Calculated properties

GGA-PBEsol gives Re substituting for Pd (site 1 of 2) in TiAl3-type TaPd3 (1 in 27) a substitution energy of 1.52 eV.